Calculated properties

## gas-phase dissociation HfCl4(OMe2) → HfCl3(OMe2) + Cl
B2GP-PLYP-D3(BJ)//ωB97X-D3(BJ) results
remark: not checked against measurements
D_0: 5.18 eV

## HBr on the fully Si–H terminated Si(110) surface, non-dissociative adsorption, θ = 0.80 nm⁻²
ωB97M-V//r²SCAN+rVV10 results
remark: not checked against measurements
E_ads (negative for stable adsorption): -0.15 eV

## cuprite (Cu₂O), Li interstitial (Liᵢ), optimal growth conditions for doping, Li at -2.42 eV on a chemical-potential scale where the pure element is 0
r²SCAN with HSE06 band edges results
remark: a lower state may be missing; not checked against measurements
energy of formation for net charge +1 with the electron chemical potential at the VBM: 0.94 eV
energy of formation for net charge 0 with the electron chemical potential at the VBM: 2.81 eV
formation energy ΔEf with the Fermi level at the center of the bandgap: 1.96 eV

## reaction Ru(EtCp)(dmpd)* → Ru(EtCp)* + dmpd* on Ru(0001) precovered with 1.3 (EtCp) per nm², 1.59 nm² cell, dmpd: 2,4-dimethylpentadienyl
harmonic transition-state theory on rev-vdW-DF2 results
remark: this method missed its lab check on clean surfaces' barriers; only an estimate, as no saddle converged; may be too fast, as any rise to the separated fragments isn't counted
decadic logarithm of the forward rate coefficient in s⁻¹ at 200 °C: -9.3
decadic logarithm of the forward rate coefficient in s⁻¹ at 300 °C: -5.2
decadic logarithm of the forward rate coefficient in s⁻¹ at 400 °C: -2.4
decadic logarithm of the reactive sticking coefficient at 300 °C in the absence of blocking by the layer: -12.6

## clean monoclinic ZrO₂(1̄11) surface after O-to-S exchange at 1.5 sites per nm², reaction O(surface) + H2S(g) → S(surface) + H2O(g), simulation cell with a 1.33 nm² cross-section parallel to the surface
rev-vdW-DF2//r²SCAN+rVV10 results
remark: not checked against measurements
average reaction energy from zero to this coverage: -0.29 eV
mean differential reaction energy over the coverage step from 0.8 per nm² to this coverage: -0.22 eV

## low-density a-InGaZnO₄ model with ρ = 5.24 g·cm⁻³, Zn atom (bonded to 4 O at 1.94 to 2.10 Å) (the higher in coupling of 2 such), quenched sample no. 6, free of defects
LAK on r²SCAN geometries results
remark: such values missed their lab check; a learned potential made the glass
⁶⁷Zn NQCC (C_Q): 27.0 MHz

## perovskite (SrTiO₃)_8 cell with Y occupying 2 of the Sr positions and 1 more left vacant, lowest arrangement found, stress-free, space group Pmm2, pseudocubic axes a ≤ b ≤ c
PBEsol on r²SCAN+rVV10 geometries results
remark: this method missed its lab check
ε∞ along a: 6.05
b-axis optical permittivity: 6.06
c-axis electronic dielectric constant: 5.17

## LuPdIn (P6̄2m)
r²SCAN results
remark: not checked against measurements
SF,open/SF,total: 82 %
closed hole pocket share of the Fermi surface area: 13 %
closed electron pocket share of the Fermi surface area: 6 %

## interstitial C near the interface of SiO₂ on the polar faces of 4H-SiC, 6.8 Å into 4H-SiC from interface 1 (Si-face (0001), SiO₂/4H-SiC), 1 C + 2 Si bonds at q = +2, 1 C + 3 Si bonds at q = -2
HSE06 results
remark: one site in one model; this method missed its lab check
optical transition level for charge +1 → 0 above EV of 4H-SiC: 2.24 eV
E(q = 0, geometry of q = +1) − E(q = 0, relaxed geometry): 0.54 eV
optical transition level for charge 0 → +1 above EV of 4H-SiC: 1.18 eV
E(q = +1, geometry of q = 0) − E(q = +1, relaxed geometry): 0.52 eV
ΔQ (+1/0): 1.4 amu^½ Å

## CH₃ on the Ru/Si-terminated CsCl-type RuSi(110) surface
rev-vdW-DF2 results
remark: this method missed its lab check
adsorption energy (negative values indicate binding): -1.84 eV
formation energy (reference species: CH₄(g), H₂(g)): 0.62 eV

## amorphous SiO₂ film surface with an areal OH density of 4.1/nm², reaction O-H* + HfCl4 → O-HfCl3* + HCl at a full inhibitor layer of dichlorodimethylsilane (bound by SiMe2Cl2 + H* → SiC2H6Cl* + HCl; 2.8 per nm²), less one molecule per cell,, cell footprint 1.45 nm²
r²SCAN+rVV10 results
remark: one patch of a glass that a learned potential made; the slab has a lower form
qB(reacting O, TS) from Bader charge analysis: -1.50 e
qB(reacting H, TS) from Bader charge analysis: 0.45 e
qB(reacting Hf, TS) from Bader charge analysis: 2.50 e
qB(reacting Cl, TS) from Bader charge analysis: -0.48 e

## CCHCHC adsorbed on the Rh (211) facet
rev-vdW-DF2 results
shortest C–Rh bond length between adsorbate and surface: 1.98 Å
adsorbate C–C bond length: 1.46 Å
internal C-H bond length of the adsorbate: 1.10 Å

## AlSb (F4̄3m), Al-site B at the (111) ISF, charge state 0, relative to its bulk site
PBEsol on rescaled r²SCAN geometries (VASP) results
remark: not checked against measurements
E_site at d = 0.5 Å from the fault center (cation-face side, hexagonal layer): 0.026 eV
site energy E_site in hexagonal (ABA) stacking at a distance of 3.1 Å from the central plane of the fault in the anion-face direction: 0.041 eV
E_site at d = 4.0 Å from the fault center (cation-face side, cubic layer): -0.008 eV

## pair of neutral Na and Ge atoms in vacuum, lowest state found, repulsive part of V(R), classical collision of moving Na with stationary Ge, lab-frame projectile energy
scalar-relativistic r²SCAN results
remark: not checked against measurements
nuclear stopping cross-section εn at an incident energy of 132 eV: 138 eV Å²
nuclear stopping cross-section εn at an incident energy of 395 eV: 245 eV Å²
nuclear stopping cross-section εn at an incident energy of 1317 eV: 393 eV Å²
nuclear stopping cross-section εn at an incident energy of 3950 eV: 536 eV Å²

## the reaction SiH2Cl2* → SiHCl2* + H* on Ni/Si-terminated NiSi(111) precovered with 2.6 Si per nm², 1.16 nm² cell
r²SCAN+rVV10//rev-vdW-DF2 results
remark: not checked against measurements
reaction energy with each species adsorbed separately: -0.83 eV

## NiSi₂ (Fm3̄m), randomly distributed substitutional P on Si sites, 2.9 defects per 100 lattice sites, i.e. 4% of the Si sublattice
r²SCAN on PBEsol geometries results
approximate Ni share of the projected DOS at the Fermi level: 66 %
approximate Si share of the projected DOS at the Fermi level: 32 %
approximate P share of the projected DOS at the Fermi level: 2 %